* La2Ir4InSi3 in P-4m2: DFT-r2SCAN free-carrier plasma energy without interband screening 3.84 eV, minimum Drude plasma frequency over polarization directions 3.06 eV, lowest plasmon energy ħω_pl 16.06 eV, solar absorptivity of the opaque material 46 %, visible light transmittance of a 10 nm film 26 %, spectral width of the indefinite-permittivity range 0.00 eV
* VPdGa2 in P4/mmm: DFT-r2SCAN average QTAIM atomic volume of V 12.3 Å3, average QTAIM atomic volume of Pd 16.1 Å3, average QTAIM atomic volume of Ga 14.6 Å3
* C10H20O3S2 in P-1: r²SCAN+rVV10 occupation n_3p per S atom 4.0, occupied S 3p band centre relative to the VBM -2.25 eV
* CaMgAu2 in R-3m: DFT-r2SCAN N(E_F) with SOC 0.44 per eV per atom
* Sr5Mg4 in C2/m: DFT-r2SCAN shear modulus 6.5 GPa, elastic modulus 17.2 GPa, Poisson's coefficient ν 0.33, ρ 2.36 g cm⁻³, bulk modulus (K) 15.4 GPa, A_U 4.0
* KYVCl6 in P-31c: r²SCAN+U+rVV10 electron DOS effective mass 11 m0, effective density of states in the conduction band at 300 K 8.6e+20 cm⁻³, energy offset of the next same-spin conduction band 0.00 eV, energy of the opposite-spin conduction band minimum above the CBM 0.02 eV, effective mass of holes 45 m0, hole DOS mass m_dh 22 m0
* CaAu2Al2 in I4/mmm: DFT-r2SCAN atomic volume 20.2 A^3/atom
* Ba2PdUS6 in C2/m: r²SCAN+rVV10 formation energy -1.61 eV/atom
* Ti5NbRh6 in Immm: DFT-r2SCAN (remark: metallic, and in good metals electrons carry most of the heat) B/G 2.71, longitudinal speed of sound 5.97 km/s, transverse speed of sound 2.97 km/s, average speed of sound 3.33 km/s, θ_D 403 K, minimum lattice thermal conductivity κ_min 1.1 W/(m K)
* Sr2ZrIr4Ge3 in P-4m2: DFT-r2SCAN Sr 4d partial density of states at the Fermi level per eV per Sr atom 0.43, Zr 4d partial density of states at the Fermi level per eV per Zr atom 0.70, Ir 5d partial density of states at the Fermi level per eV per Ir atom 0.39, Ge 4s partial density of states at the Fermi level per eV per Ge atom 0.049, Ge 4p partial density of states at the Fermi level per eV per Ge atom 0.32
* La4GeSiSe2 in Imma: r²SCAN+rVV10 interband imaginary permittivity ε″ at 3 eV 7.9, interband imaginary permittivity ε″ at 5 eV 7.6
* Hf6CuP2 in P-62m: DFT-r2SCAN Bader partial charge averaged over Hf sites 0.97 e, Bader partial charge averaged over Cu sites -1.85 e, Bader partial charge averaged over P sites -1.99 e
* silver sulfide (Ag2S) in P4/nmm: r²SCAN+rVV10 calculated energy gap 0.35 eV; vs measured: Ag2S (P21/c): band gap = 1.03 eV
* Rb3CaSn2Br9 in P-3m1: DFT-HSE06 calculated lowest direct bandgap 2.59 eV, calculated band gap in the presence of spin-orbit coupling 2.44 eV, calculated min. direct gap (incl. SOC) 2.44 eV
* Zr2V3Co in Amm2: DFT-r2SCAN average QTAIM atomic volume of Zr 15.5 Å3, average QTAIM atomic volume of V 15.6 Å3, average QTAIM atomic volume of Co 17.2 Å3
* CaSc6Se8 in Fm-3m: DFT-r2SCAN bulk modulus B 76 GPa